DFT results

- alpha-Sr2CuB2O6: r2SCAN and HSE06 static dielectric constant κ 7.8
- Ba5Sb2O2 (P4/mmm, no. 123), 300 K: r2SCAN+rVV10 median heat-carrier MFP 5.4 nm, median phonon group velocity (heat-carrying modes) 1.8 km/s, median heat-carrier lifetime 4.1 ps
- C6H12Cl2GeSe2 (Cmc21, no. 36), n-type conduction: r2SCAN with spin–orbit coupling peak thermoelectric power factor per relaxation time at 300 K 12 ×10¹⁰ W/(m K² s), peak thermoelectric power factor per relaxation time at 600 K 22 ×10¹⁰ W/(m K² s), peak thermoelectric power factor per relaxation time at 900 K 28 ×10¹⁰ W/(m K² s)
- C8H12FeK2N12 (R-3, no. 148): r2SCAN+rVV10 average on-site force constant of K 37 N/m, average on-site force constant of Fe 586 N/m, average on-site force constant of C 774 N/m, average on-site force constant of N 743 N/m, average on-site force constant of H 269 N/m
- IrPr3O7 (Cmcm, no. 63): r²SCAN (remark: has imaginary modes) lowest phonon frequency ω_min (imaginary shown as negative) -374 cm-1
- orthorhombic SnCd2O4, n-type conduction: HSE06 with spin–orbit coupling thermopower S with 1e+18 carriers/cm³ at 300 K -291 μV/K, thermopower S with 1e+19 carriers/cm³ at 300 K -118 μV/K, thermopower S with 1e+20 carriers/cm³ at 300 K -30 μV/K
- SnSi2O6 (C2/c): r²SCAN hull distance 52 meV per atom, atomization energy per atom 5.88 eV per atom, theoretical density 4.12 g/cm3, ΔEf with SOC -2.583 eV per atom
- chalcopyrite CdGeAs2 (I-42d): r2SCAN+rVV10 a-axis thermal pressure coefficient at 300 K 1.3 MPa/K, compressive thermal stress along b per unit temperature rise in a fixed cell at 300 K 1.3 MPa/K, thermal pressure coefficient along the c axis at 300 K 0.96 MPa/K
- Ca4Se3S (P2/c, no. 13), 600 K: r2SCAN+rVV10 third-order anharmonic force in classically sampled thermal configurations as a percent of the harmonic force 25, percent of heat-carrying phonon scattering due to four-phonon processes 12
- MnNiSe2 (P-3m1, no. 164), 600 K: r²SCAN lattice thermal conductivity (kL) 1.8 W/(m·K), lattice thermal conductivity without isotope scattering 1.8 W/(m·K), phonon thermal conductivity κph in grains of size 100 nm 1.7 W/(m·K), thermal diffusivity of the lattice 0.80 mm²/s, CV 2.30 MJ/(m³ K), heat-capacity-weighted anharmonic phonon linewidth as a percentage of frequency 5.6
- Ba3Si6O12N2 (P-3, no. 147), 300 K: r²SCAN median heat-carrier MFP 13 nm, median phonon group velocity (heat-carrying modes) 2.4 km/s, median heat-carrier lifetime 7.0 ps
- Pt3Ge2 (Pnma, no. 62), 300 K: r²SCAN median heat-carrier MFP 15 nm, median phonon group velocity (heat-carrying modes) 1.7 km/s, median heat-carrier lifetime 7.1 ps
- half-Heusler SnCoV: r²SCAN max. EO coefficient rij 2.46 pm/V, maximum electro-optic figure of merit n³r 356 pm/V, highest n³r normalized by the relative permittivity in the field direction 8.03 pm/V, refraction index 5.247
- YRh3Si2 (Imma): r²SCAN ρ (I ∥ a) at 300 K 12 μΩ cm, b-axis resistivity at 300 K 44 μΩ cm, resistivity ρc at T = 300 K 45 μΩ cm
- Ca2SrO3 (P-3m1, no. 164): r²SCAN phonon-induced slope of Eg(T) at 300 K without thermal expansion -0.32 meV/K, fixed-lattice el-ph contribution to ΔEg(ZPR) -368 meV, electron-phonon renormalization of the band gap at 300 K (fixed lattice) -399 meV
- DyCsSiS4 (P212121, no. 19): r2SCAN+rVV10 and r2SCAN maximum longitudinal piezoelectric coefficient e33* 0.01 C/m², maximum longitudinal piezoelectric strain coefficient 0.2 pC/N, maximum shear piezoelectric charge constant 2.8 pC/N, magnitude of dh 0.0 pC/N, maximum longitudinal piezoelectric voltage coefficient 2.1 mV m/N, maximum k_t² 0.0 %
- Al6AuPtLa2 (P4mm, no. 99): PBEsol with spin–orbit coupling superconducting gap Δ 0.023 meV, λL 63 nm, coherence length in the superconducting state 3300 nm, γ (with electron-phonon mass enhancement) 14 mJ/(K² mol of formula units), total density of states at EF (spin up + spin down) 0.44 per eV per atom, unscreened plasma frequency 3.7 eV
- beta-ZnP2O6: r²SCAN cv at 298 K 0.639 J/g·K
- NbP (P-6m2, no. 187): r²SCAN Tc assuming an effective Coulomb repulsion μ* of 0.10 0.00 K, Tc assuming an effective Coulomb repulsion μ* of 0.16 0.00 K
- TaK3F8 (P63mc, no. 186): r²SCAN maximum longitudinal piezoelectric coefficient e33* 0.38 C/m², maximum longitudinal piezoelectric strain coefficient 10.9 pC/N, maximum shear piezoelectric charge constant 12.2 pC/N, magnitude of dh 3.4 pC/N, maximum longitudinal piezoelectric voltage coefficient 185 mV m/N, maximum k_t² 5.3 %
- WMg2CaO6 (R3, no. 146): r²SCAN (remark: signs depend on the cell's orientation) SHG coefficient d33 3.37 pm/V, SHG coefficient d22 -2.90 pm/V, SHG coefficient d31 0.50 pm/V, SHG coefficient d11 0.32 pm/V
- In2MgTe2Se2 (C2, no. 5), free holes: HSE06 with spin–orbit coupling peak thermoelectric power factor per relaxation time at 300 K 13 ×10¹⁰ W/(m K² s), peak thermoelectric power factor per relaxation time at 600 K 32 ×10¹⁰ W/(m K² s), peak thermoelectric power factor per relaxation time at 900 K 48 ×10¹⁰ W/(m K² s)
- SnGaF5 (C2/c, no. 15), n-type conduction: HSE06 with spin–orbit coupling maximum power factor divided by relaxation time at 300 K with a Seebeck coefficient magnitude of at least 100 μV/K 5.5 ×10¹⁰ W/(m K² s), maximum power factor divided by relaxation time at 600 K with a Seebeck coefficient magnitude of at least 100 μV/K 24 ×10¹⁰ W/(m K² s)
- SrV3O7 (Pnma): r2SCAN+U Sr phonon band center 132 cm-1, V phonon band center 364 cm-1, O phonon band center 442 cm-1